First-principles data

MnP-type NiGe (-3% biaxial strain in the (001) plane, other dimensions held) was studied in WC, where its electronic DOS in a window of about ±0.2 eV centered on the Fermi energy equals 0.321 states/eV per atom, its strain-induced change in total energy equals 30.20 meV per atom and its average in-plane stress (tensile positive) equals -13.09 GPa.